Relaxed structures from a DFT study of Ag on Si's site in SiC (F-43m)

They can include metastable forms and reference structures, such as a clean host or a free molecule. Learned potentials proposed many of the starting structures, and made any amorphous part.

A periodic cell (AgC256Si255, charge -1, net moment 2 μB), relaxed in r2SCAN:
512
Lattice="0 17.4268 0 -17.4268 0 0 0 0 17.4268" pbc="T T T"
Si -8.713 0 0
Si -4.354 0 0.003
Si -10.892 2.18 -0.001
Si -6.535 2.179 0
Si -2.197 2.186 0.006
Si 0.001 4.349 -0.001
Si -8.713 4.358 0
Si -4.367 4.365 0.001
Si -15.248 6.534 -0.001
Si -10.888 6.54 -0.001
Si -6.538 6.539 0
Si -2.178 6.533 0
Si -13.071 8.714 -0.001
Si -8.714 8.713 0
Si -4.357 8.714 0
Si 0 8.715 0
Si -15.25 10.896 -0.001
Si -10.889 10.888 -0.001
Si -6.54 10.887 0.001
Si -2.178 10.896 0.001
Si -8.714 13.069 0
Si -4.369 13.059 0.005
Si -0.001 13.082 0.001
Si -10.893 15.248 -0.002
Si -6.534 15.248 0.002
Si -2.194 15.243 0.029
Ag -0.006 17.392 0.006
C -11.98 1.091 1.089
C -7.625 1.09 1.09
C -3.277 1.089 1.098
C -14.134 3.291 1.088
C -9.802 3.269 1.089
C -5.451 3.271 1.092
C -1.092 3.267 1.092
C -16.338 5.444 1.089
C -7.626 5.448 1.09
C -3.27 5.448 1.091
C -11.972 5.455 1.089
C -14.159 7.625 1.089
C -9.801 7.627 1.089
C -5.448 7.625 1.09
C -1.09 7.624 1.089
C -16.338 9.804 1.089
C -11.981 9.802 1.089
C -7.628 9.799 1.09
C -3.269 9.803 1.09
C -14.159 11.981 1.09
C -9.802 11.979 1.09
C -5.458 11.969 1.091
C -1.091 11.983 1.09
C -3.3 14.13 1.094
C -16.341 14.168 1.089
C -11.978 14.156 1.09
C -7.626 14.158 1.09
C -14.154 16.337 1.089
C -9.803 16.337 1.089
C -5.448 16.336 1.092
C -16.188 1.235 1.228
C -1.255 16.208 1.255
Si -10.893 0 2.178
Si -6.535 0 2.18
Si -13.067 2.182 2.179
Si -8.714 2.179 2.179
Si -4.36 2.176 2.181
Si -0.006 2.186 2.196
Si -15.246 4.357 2.179
Si -10.89 4.36 2.179
Si -6.537 4.358 2.18
Si -2.18 4.355 2.179
Si -13.069 6.537 2.178
Si -8.714 6.537 2.179
Si -4.358 6.536 2.179
Si 0 6.533 2.178
Si -15.25 8.714 2.177
Si -10.892 8.714 2.178
Si -6.537 8.713 2.179
Si -2.179 8.714 2.178
Si -13.072 10.893 2.178
Si -8.715 10.89 2.179
Si -4.361 10.89 2.18
Si -0.002 10.896 2.178
Si -15.255 13.078 2.174
Si -10.891 13.07 2.178
Si -6.539 13.067 2.181
Si -2.186 13.069 2.185
Si -13.071 15.249 2.176
Si -8.714 15.248 2.179
Si -4.361 15.244 2.189
Si -0.03 15.243 2.193
Si -15.232 17.422 2.196
Si -2.205 17.405 2.205
C -14.137 1.092 3.29
C -9.803 1.09 3.269
C -5.454 1.092 3.275
C -1.099 1.089 3.277
C -16.337 3.287 3.289
C -11.977 3.271 3.27
C -7.627 3.27 3.269
C -3.271 3.269 3.271
C -14.157 5.45 3.27
C -9.802 5.449 3.269
C -5.448 5.448 3.269
C -1.092 5.448 3.27
C -16.338 7.624 3.268
C -11.98 7.626 3.268
C -7.626 7.624 3.269
C -3.269 7.626 3.269
C -14.159 9.802 3.268
C -9.804 9.802 3.268
C -5.449 9.8 3.27
C -1.09 9.803 3.268
C -16.337 11.98 3.27
C -11.981 11.98 3.268
C -7.628 11.977 3.27
C -3.274 11.974 3.274
C -1.095 14.13 3.3
C -14.159 14.16 3.268
C -9.802 14.158 3.269
C -5.456 14.153 3.275
C -16.34 16.335 3.272
C -11.978 16.336 3.27
C -7.626 16.337 3.27
C -3.311 16.338 3.311
Si -13.061 -0.001 4.367
Si -8.714 0 4.358
Si -0.004 0 4.354
Si -15.247 2.18 4.36
Si -10.89 2.18 4.358
Si -6.539 2.18 4.359
Si -2.181 2.176 4.36
Si -13.069 4.358 4.357
Si -8.714 4.358 4.357
Si -4.358 4.357 4.358
Si -0.002 4.365 4.366
Si -15.248 6.537 4.358
Si -10.892 6.536 4.357
Si -6.536 6.536 4.357
Si -2.18 6.536 4.357
Si -13.071 8.714 4.356
Si -8.715 8.713 4.357
Si -4.359 8.713 4.358
Si -0.001 8.714 4.356
Si -15.249 10.893 4.355
Si -10.893 10.892 4.356
Si -6.537 10.89 4.358
Si -2.181 10.89 4.36
Si -13.072 13.071 4.355
Si -8.715 13.068 4.358
Si -4.361 13.067 4.36
Si -0.005 13.059 4.369
Si -15.253 15.249 4.356
Si -10.891 15.248 4.357
Si -6.54 15.247 4.362
Si -2.189 15.244 4.361
Si -4.377 17.424 4.376
C -16.338 1.09 5.447
C -7.628 1.091 5.449
C -14.157 3.271 5.45
C -9.802 3.27 5.448
C -5.449 3.27 5.448
C -11.98 5.448 5.447
C -7.625 5.447 5.447
C -3.27 5.448 5.447
C -14.159 7.626 5.446
C -9.803 7.625 5.446
C -5.448 7.624 5.447
C -1.09 7.625 5.447
C -16.338 9.802 5.447
C -11.981 9.802 5.446
C -7.626 9.801 5.447
C -3.27 9.8 5.449
C -14.159 11.98 5.446
C -9.804 11.979 5.447
C -5.45 11.977 5.45
C -16.338 14.156 5.45
C -11.981 14.158 5.446
C -7.628 14.156 5.45
C -14.158 16.336 5.449
C -9.802 16.337 5.448
C -1.093 16.336 5.448
C -11.973 1.09 5.453
C -3.275 1.092 5.453
C -1.093 3.271 5.45
C -16.338 5.454 5.453
C -1.091 11.969 5.458
C -3.275 14.153 5.455
C -5.464 16.336 5.463
Si -15.249 0 6.534
Si -10.889 0 6.538
Si -6.543 0 6.543
Si -2.181 0 6.534
Si -13.068 2.18 6.536
Si -8.714 2.18 6.536
Si -4.359 2.18 6.538
Si -0.001 2.179 6.534
Si -15.248 4.359 6.536
Si -10.892 4.358 6.535
Si -6.536 4.358 6.536
Si -2.18 4.358 6.537
Si -13.07 6.536 6.534
Si -8.714 6.536 6.535
Si -4.358 6.536 6.536
Si -0.001 6.539 6.538
Si -15.249 8.714 6.534
Si -10.892 8.714 6.535
Si -6.536 8.713 6.536
Si -2.18 8.713 6.536
Si -13.071 10.892 6.534
Si -8.715 10.891 6.535
Si -4.359 10.89 6.537
Si -0.001 10.887 6.539
Si -15.249 13.07 6.536
Si -10.893 13.069 6.535
Si -6.537 13.068 6.537
Si -2.181 13.067 6.538
Si -13.07 15.248 6.536
Si -8.715 15.247 6.537
Si -4.363 15.247 6.539
Si -0.002 15.248 6.533
C -14.158 1.09 7.624
C -9.801 1.091 7.626
C -5.45 1.091 7.627
C -1.091 1.09 7.625
C -16.338 3.269 7.624
C -11.979 3.27 7.624
C -7.625 3.27 7.625
C -3.27 3.27 7.627
C -14.158 5.449 7.624
C -9.803 5.448 7.624
C -5.447 5.447 7.625
C -1.09 5.448 7.626
C -16.337 7.627 7.625
C -11.981 7.625 7.624
C -7.625 7.625 7.625
C -3.269 7.624 7.625
C -14.159 9.802 7.623
C -9.803 9.802 7.624
C -5.448 9.801 7.626
C -1.09 9.799 7.627
C -16.337 11.979 7.625
C -11.981 11.979 7.623
C -7.626 11.979 7.626
C -3.27 11.977 7.628
C -14.158 14.158 7.625
C -9.803 14.157 7.624
C -5.45 14.156 7.628
C -1.091 14.158 7.625
C -16.338 16.337 7.624
C -11.979 16.337 7.625
C -7.629 16.337 7.629
C -3.27 16.337 7.626
Si -13.069 0 8.712
Si -8.714 0 8.713
Si -4.358 0 8.714
Si 0 0 8.713
Si -15.248 2.179 8.712
Si -10.89 2.18 8.712
Si -6.537 2.18 8.714
Si -2.179 2.179 8.713
Si -13.069 4.359 8.712
Si -8.713 4.358 8.713
Si -4.358 4.358 8.714
Si 0 4.358 8.713
Si -15.248 6.537 8.712
Si -10.892 6.536 8.713
Si -6.536 6.536 8.714
Si -2.179 6.537 8.714
Si -13.07 8.714 8.712
Si -8.714 8.714 8.713
Si -4.358 8.713 8.714
Si 0 8.713 8.713
Si -15.248 10.891 8.713
Si -10.892 10.891 8.713
Si -6.536 10.891 8.714
Si -2.179 10.89 8.714
Si -13.069 13.069 8.712
Si -8.714 13.069 8.713
Si -4.359 13.068 8.714
Si 0 13.069 8.713
Si -15.248 15.248 8.713
Si -10.891 15.248 8.712
Si -6.537 15.247 8.714
Si -2.179 15.248 8.713
C -16.337 1.09 9.801
C -11.978 1.091 9.799
C -7.626 1.091 9.8
C -3.269 1.09 9.802
C -14.157 3.271 9.799
C -9.802 3.27 9.801
C -5.448 3.27 9.802
C -1.09 3.269 9.802
C -16.337 5.449 9.8
C -11.98 5.448 9.801
C -7.625 5.448 9.802
C -3.269 5.448 9.802
C -14.158 7.625 9.801
C -9.802 7.625 9.802
C -5.447 7.625 9.803
C -1.09 7.627 9.801
C -16.337 9.8 9.8
C -11.98 9.802 9.801
C -7.625 9.802 9.803
C -3.269 9.802 9.803
C -14.158 11.978 9.8
C -9.802 11.979 9.802
C -5.447 11.979 9.804
C -1.09 11.979 9.801
C -16.337 14.158 9.802
C -11.978 14.157 9.799
C -7.625 14.157 9.803
C -3.269 14.158 9.802
C -14.157 16.337 9.801
C -9.799 16.337 9.798
C -5.448 16.337 9.802
C -1.09 16.337 9.802
Si -15.246 0 10.892
Si -10.885 0 10.884
Si -6.539 0 10.888
Si -2.179 0 10.893
Si -13.067 2.181 10.887
Si -8.713 2.18 10.89
Si -4.359 2.18 10.89
Si 0.001 2.18 10.892
Si -15.247 4.359 10.888
Si -10.891 4.359 10.89
Si -6.535 4.358 10.891
Si -2.179 4.36 10.89
Si -13.069 6.536 10.89
Si -8.713 6.536 10.891
Si -4.357 6.536 10.892
Si 0 6.54 10.888
Si -15.248 8.714 10.89
Si -10.891 8.714 10.891
Si -6.535 8.714 10.892
Si -2.179 8.714 10.892
Si -13.069 10.891 10.89
Si -8.713 10.891 10.891
Si -4.357 10.892 10.893
Si 0 10.888 10.888
Si -15.247 13.068 10.889
Si -10.891 13.069 10.89
Si -6.535 13.069 10.892
Si -2.179 13.07 10.891
Si -13.066 15.247 10.888
Si -8.713 15.248 10.89
Si -4.357 15.248 10.891
Si 0.001 15.248 10.893
C -14.152 1.093 11.972
C -9.799 1.091 11.977
C -5.454 1.09 11.973
C -1.089 1.09 11.979
C -16.334 3.273 11.974
C -11.978 3.27 11.978
C -7.625 3.27 11.979
C -3.271 3.271 11.976
C -14.157 5.449 11.978
C -9.802 5.448 11.979
C -5.447 5.448 11.98
C -1.09 5.455 11.972
C -16.337 7.626 11.979
C -11.98 7.625 11.979
C -7.624 7.625 11.98
C -3.269 7.626 11.98
C -14.158 9.801 11.978
C -9.802 9.802 11.98
C -5.446 9.802 11.981
C -1.09 9.802 11.98
C -16.336 11.972 11.971
C -11.978 11.978 11.978
C -7.624 11.979 11.98
C -3.268 11.98 11.981
C -14.154 14.155 11.973
C -9.8 14.157 11.978
C -5.447 14.158 11.98
C -1.09 14.156 11.977
C -16.335 16.337 11.979
C -11.965 16.337 11.965
C -7.625 16.337 11.979
C -3.27 16.336 11.978
Si -17.424 0.001 13.072
Si -13.05 0 13.05
Si -8.713 0 13.069
Si -4.367 -0.001 13.06
Si -15.245 2.18 13.064
Si -10.888 2.181 13.067
Si -6.537 2.18 13.068
Si -2.18 2.182 13.067
Si -13.068 4.358 13.068
Si -8.712 4.359 13.069
Si -4.358 4.358 13.069
Si 0.001 4.368 13.058
Si -15.247 6.537 13.068
Si -10.891 6.536 13.069
Si -6.535 6.536 13.07
Si -2.179 6.537 13.068
Si -13.069 8.714 13.068
Si -8.713 8.714 13.069
Si -4.357 8.714 13.07
Si 0 8.714 13.07
Si -15.247 10.891 13.067
Si -10.891 10.891 13.069
Si -6.535 10.892 13.07
Si -2.178 10.893 13.072
Si -17.425 13.061 13.061
Si -13.067 13.069 13.067
Si -8.713 13.069 13.069
Si -4.356 13.071 13.072
Si -15.239 15.248 13.066
Si -10.888 15.247 13.065
Si -6.536 15.248 13.07
Si -2.177 15.249 13.07
C -16.328 1.093 14.146
C -3.29 1.092 14.137
C -1.088 3.291 14.134
C -16.333 14.136 14.133
C -14.119 16.341 14.118
C -11.973 1.093 14.151
C -7.625 1.09 14.158
C -14.155 3.271 14.154
C -9.799 3.271 14.157
C -5.45 3.271 14.156
C -16.335 5.45 14.155
C -11.979 5.449 14.157
C -7.625 5.449 14.158
C -3.27 5.45 14.157
C -14.158 7.627 14.157
C -9.802 7.625 14.158
C -5.447 7.626 14.158
C -1.089 7.625 14.159
C -16.338 9.803 14.158
C -11.979 9.801 14.157
C -7.624 9.802 14.158
C -3.268 9.802 14.159
C -14.155 11.976 14.154
C -9.8 11.978 14.157
C -5.447 11.98 14.159
C -1.091 11.981 14.158
C -11.973 14.155 14.153
C -7.626 14.158 14.158
C -3.269 14.16 14.159
C -9.801 16.337 14.157
C -5.449 16.336 14.157
C -1.089 16.337 14.153
Si -10.892 0 15.246
Si -6.534 0 15.249
Si -17.419 2.19 15.226
Si -13.064 2.18 15.244
Si -8.713 2.179 15.248
Si -4.36 2.18 15.246
Si -15.246 4.358 15.246
Si -10.889 4.359 15.246
Si -6.537 4.359 15.248
Si -2.18 4.357 15.245
Si -13.069 6.537 15.247
Si -8.713 6.537 15.247
Si -4.358 6.537 15.248
Si 0 6.534 15.248
Si -15.249 8.715 15.248
Si -10.891 8.714 15.247
Si -6.535 8.714 15.248
Si -2.178 8.714 15.249
Si -13.068 10.891 15.247
Si -8.713 10.891 15.248
Si -4.356 10.893 15.249
Si 0 10.896 15.249
Si -15.244 13.07 15.244
Si -10.89 13.068 15.246
Si -6.536 13.07 15.249
Si -17.411 15.244 15.235
Si -13.066 15.248 15.239
Si -8.713 15.248 15.248
Si -15.219 17.42 15.219
Si -2.196 17.422 15.231
Si -2.175 13.078 15.254
Si -4.356 15.249 15.252
C -1.228 1.235 16.188
C -16.174 16.221 16.173
C -14.146 1.093 16.327
C -9.802 1.09 16.336
C -5.448 1.09 16.338
C -16.333 3.27 16.332
C -11.975 3.273 16.334
C -7.625 3.269 16.337
C -3.289 3.287 16.337
C -14.156 5.45 16.335
C -9.801 5.449 16.336
C -1.089 5.444 16.337
C -5.453 5.454 16.337
C -16.338 7.625 16.337
C -11.979 7.626 16.336
C -7.626 7.627 16.337
C -3.268 7.624 16.338
C -14.159 9.803 16.337
C -9.801 9.8 16.337
C -5.447 9.802 16.337
C -1.09 9.804 16.338
C -16.338 11.984 16.337
C -11.972 11.972 16.336
C -7.626 11.979 16.337
C -3.27 11.98 16.337
C -14.134 14.136 16.333
C -9.802 14.158 16.337
C -5.45 14.156 16.337
C -1.09 14.168 16.34
C -11.979 16.337 16.335
C -7.625 16.337 16.338
C -3.273 16.335 16.34
Si -13.072 0.001 17.423
Si -15.227 2.19 17.419
Si -13.058 4.368 17.425
Si -13.061 13.061 17.424
Si -15.236 15.244 17.41
